DFT results

With r2SCAN meta-GGA, we obtain for ZnMo3O7 in R3 a density of 6.24 g/cm³, an energy above competing phases of 76 meV/atom and a cohesive energy of 5.44 eV/atom.
Measurements on Fe2MnO4 (spinel, Fd-3m) find a density of 5 g/cm³ (293 K). With r2SCAN meta-GGA, we obtain for Fe₂MnO₄ in R-3, No. 148 a density of 3.95 g/cm³, an energy above competing phases of 49 meV/atom and a cohesive energy of 5.16 eV/atom.
Calculations on IrN₂O₇ in C2/c, No. 15 with r2SCAN+rVV10 yield a density of 4.84 g/cm³, an energy above competing phases of 62 meV/atom, a cohesive energy of 4.09 eV/atom and a states at Fermi level of 0.09 per eV per atom.
Calculations on AlBaO₄Rh in R-3m, No. 166 with r2SCAN meta-GGA yield a density of 5.41 g/cm³, an energy above competing phases of 123 meV/atom and a cohesive energy of 5.53 eV/atom.
With r2SCAN meta-GGA, we obtain for SrMgFe2 in I4/mmm a density of 3.84 g/cm³, an energy above competing phases of 47 meV/atom, a cohesive energy of 3.20 eV/atom and a states at Fermi level of 0.80 per eV per atom.
Calculations on FeRhGa2 in Fm-3m with DFT (PBEsol) yield a density of 9.88 g/cm³, an energy above competing phases of 59 meV/atom and a states at Fermi level of 0.41 per eV per atom.
Calculations on Hf4Mo in P213 (no spin) with r2SCAN meta-GGA yield a density of 12.85 g/cm³, a cohesive energy of 6.13 eV/atom and a states at Fermi level of 1.289 per eV per atom.
Calculations on CuMo₂PtS₆ in P3m1, No. 156 with r2SCAN+rVV10 yield a density of 6.15 g/cm³, an energy above competing phases of 56 meV/atom, a cohesive energy of 4.77 eV/atom and a states at Fermi level of 0.32 per eV per atom.
Calculations on CaAgCuCl4 in P4122 with r2SCAN meta-GGA yield a density of 3.59 g/cm³, an energy above competing phases of 36 meV/atom and a cohesive energy of 3.50 eV/atom.
Calculations on Fe₂S₇Zr in Pmn2₁, No. 31 with r2SCAN+rVV10 yield a density of 4.19 g/cm³, an energy above competing phases of 177 meV/atom and a cohesive energy of 4.48 eV/atom.
In the lab, Nb4Si (hexagonal) shows a density of 8.01 g/cm³ (theoretical density). With r2SCAN meta-GGA, we obtain for Nb₄Si in R-3c, No. 167 (spin-paired calculation) a density of 7.86 g/cm³, a cohesive energy of 6.43 eV/atom and a states at Fermi level of 0.834 per eV per atom.
Calculations on F₁₂FeMn₃V₂ in Cmm2, No. 35 with r2SCAN+U yield a density of 3.96 g/cm³ and an energy above competing phases of 3 meV/atom.
With r2SCAN+rVV10, we obtain for ZnSn2Sb2 in C2 a density of 5.70 g/cm³, an energy above competing phases of 5 meV/atom, a cohesive energy of 2.90 eV/atom and a states at Fermi level of 0.01 per eV per atom.
With r2SCAN meta-GGA, we obtain for Ca3MgFe4Sn12 in P42/mmc a density of 6.47 g/cm³, an energy above competing phases of 156 meV/atom, a cohesive energy of 3.40 eV/atom and a states at Fermi level of 0.46 per eV per atom.
With r2SCAN meta-GGA, we obtain for Ca₂O₇Sb₂ in P2₁, No. 4 a density of 5.12 g/cm³, an energy above competing phases of 107 meV/atom and a cohesive energy of 4.90 eV/atom.
Calculations on Al₂O₄V in I-42d, No. 122 with r2SCAN+U yield a density of 4.18 g/cm³ and an energy above competing phases of 44 meV/atom.
Calculations on Cu₂O₃ in C2/c, No. 15 with r2SCAN+U yield a density of 5.82 g/cm³ and an energy above competing phases of 135 meV/atom.
Calculations on Au₄Cu₂O₃ in Amm2, No. 38 with r2SCAN meta-GGA yield a density of 13.43 g/cm³, an energy above competing phases of 49 meV/atom, a cohesive energy of 3.67 eV/atom and a states at Fermi level of 0.31 per eV per atom.
Calculations on Co₂Se₅Y₂ in P-1, No. 2 with r2SCAN+rVV10 yield a density of 5.20 g/cm³, an energy above competing phases of 96 meV/atom, a cohesive energy of 4.83 eV/atom and a states at Fermi level of 0.22 per eV per atom.
With r2SCAN meta-GGA, we obtain for CrNiC in R-3m a density of 6.95 g/cm³, an energy above competing phases of 251 meV/atom, a cohesive energy of 5.00 eV/atom and a states at Fermi level of 0.66 per eV per atom.
Calculations on LaGa3O3 in P1 with r2SCAN meta-GGA yield a density of 6.62 g/cm³, an energy above competing phases of 61 meV/atom, a cohesive energy of 5.05 eV/atom and a states at Fermi level of 0.07 per eV per atom.
With r2SCAN meta-GGA, we obtain for Sm4EuNi3C in P21/m a density of 7.64 g/cm³, an energy above competing phases of 81 meV/atom and a states at Fermi level of 0.68 per eV per atom.
In the lab, Mo3Si (Pm-3n) shows a density of 8.97 g/cm³ (A15, from lattice constants, X-ray). Calculations on A15 Mo₃Si in Pm-3n, No. 223 with r2SCAN meta-GGA yield a density of 9.00 g/cm³, an energy above competing phases of -63 meV/atom, a cohesive energy of 5.72 eV/atom and a states at Fermi level of 0.44 per eV per atom.
With r2SCAN meta-GGA, we obtain for Co₂CrGe in P6₃/mmc, No. 194 a density of 8.03 g/cm³, an energy above competing phases of 196 meV/atom, a cohesive energy of 4.11 eV/atom and a states at Fermi level of 0.86 per eV per atom.
Calculations on NbNiO₅Y in C2/c, No. 15 with r2SCAN+U yield a density of 5.74 g/cm³ and an energy above competing phases of 71 meV/atom.
With r2SCAN meta-GGA, we obtain for LaCoC in P21/c a density of 7.46 g/cm³, an energy above competing phases of 25 meV/atom, a cohesive energy of 5.63 eV/atom and a states at Fermi level of 0.19 per eV per atom.
With r2SCAN meta-GGA, we obtain for Dy₂Eu₃Si₃ in I422, No. 97 a density of 6.79 g/cm³, an energy above competing phases of 10 meV/atom and a states at Fermi level of 0.49 per eV per atom.
Experimentally, MgO (magnesia, Fm-3m) has a density of 3.58 g/cm³. With r2SCAN+U, we obtain for wurtzite MgO a density of 2.84 g/cm³.
With r2SCAN meta-GGA, we obtain for Co₃Rh₅ in P-6m2, No. 187 a density of 11.12 g/cm³, an energy above competing phases of 35 meV/atom, a cohesive energy of 5.16 eV/atom and a states at Fermi level of 0.73 per eV per atom.
Calculations on ThCu5Sb3 in P63/mmc with r2SCAN+rVV10 yield a density of 8.40 g/cm³, an energy above competing phases of 225 meV/atom, a cohesive energy of 4.03 eV/atom and a states at Fermi level of 0.34 per eV per atom.
Calculations on Y2HfSi in I4/mmm with r2SCAN meta-GGA yield a density of 6.26 g/cm³, an energy above competing phases of 94 meV/atom, a cohesive energy of 5.28 eV/atom and a states at Fermi level of 0.80 per eV per atom.
Calculations on OS₃V₂ in C2/m, No. 12 with r2SCAN+rVV10 yield a density of 3.69 g/cm³, an energy above competing phases of 70 meV/atom, a cohesive energy of 5.06 eV/atom and a states at Fermi level of 0.17 per eV per atom.